Calculated properties

According to r2SCAN meta-GGA, AgZn4Ga3 (C2/m) has a DOS at the Fermi level of 0.26 per eV per atom.